The (11-20) surface of InAl2N3 (space group P3m1) (6.5 Å film) was studied in PBE+D3, where its electron affinity (EA) equals 3.98 eV.

InGaS3 (space group R32) was studied in PET-OMAD-S (machine-learned potential), where its K0 equals 84 GPa.